Calculated properties

Task: estimate the HSE06 result for a B-for-Ge substitution (B(Ge)) (site 2 of 2) in monoclinic SiGe₂N₄ (P2₁/m) (on 1 of 8 sublattice sites).
Answer: computed widest gap near the Fermi level 3.610 eV, computed gap between filled and empty levels 0.166 eV, net spin moment of the cell 1 μB and largest spin moment on one atom 0.423 μB

Q: What does v2-sregTM give for wolframite-type InVO₄?
A: The computed widest gap near the Fermi level is 1.831 eV and the computed gap between filled and empty levels is 1.831 eV.